{"compound": "HfZr2Se3Te3", "space_group": "Cm, No. 8", "method": "optB86b-vdW", "remark": "doubtful: it includes the strain energy of another functional's geometry", "formation energy [eV/atom]": -1.11}
{"compound": "HfZr2Ru3", "space_group": "P-3m1", "method": "r2SCAN+rVV10+SOC", "remark": "doubtful: it includes the strain energy of another functional's geometry", "formation energy [eV/atom]": -0.78}
{"compound": "MgCuAs", "space_group": "P3m1, No. 156", "method": "DFT (PBEsol)", "formation energy [eV/atom]": -0.31}
{"compound": "Pd2AgSn", "space_group": "Fm-3m, No. 225", "method": "DFT (PBEsol)", "formation energy [eV/atom]": -0.41}